1. gaseous C2H4⁺, doublet, cation of: ethylene: ωB97X-D3(BJ) net Hirshfeld charge on each CH2 fragment 0.50 e, Hirshfeld spin population per CH2 group 0.50